[LDA] Ta3WS7Se (#8), neutral N at an interstitial site, 36-atom host supercell, chemical potentials taken from the elemental phases (remark: doubtful: it includes the strain energy of another functional's geometry): ΔEf = 0.63 eV